We ran DFT (PBEsol) on ordered Hg0.375Zn0.625S0.625Se0.375 (P3m1) (+1.2% biaxial strain in the (0001) plane) and found that its lowest optical phonon at the zone centre (negative if imaginary) is 14.47 cm⁻¹.
We ran rVV10 on LaClBrI (R3m) and found that its lowest optical phonon at the zone centre (negative if imaginary) is 66.94 cm⁻¹.